r²SCAN predicts that an O atom (bonded to 1 In, 1 Ga and 1 Zn; 2.59 Å from the defect) at an O vacancy holding one H (charge -1; as H on metal; the missing O was bonded to 1 In, 1 Ga and 2 Zn; nearest metals Ga at 1.9 Å, Zn at 2.1 Å, In at 2.3 Å, Ga at 2.4 Å and Zn at 2.5 Å) in amorphous InGaZnO4 quenched at 270 K/ps (remark: not checked against measurements; a learned potential made the glass; metals trap two of the electrons, and in HSE06 such forms are almost never as stable as charge +1; without the cell's charged background, about 0.2 eV higher per unit of positive charge; with the core hole its sign may differ) has an O 1s binding energy shift without final-state effects, relative to the O average in the defect-free film of -0.23 eV and an O 1s binding energy shift in the initial-state approximation, relative to the same atom without the defect of 0.09 eV.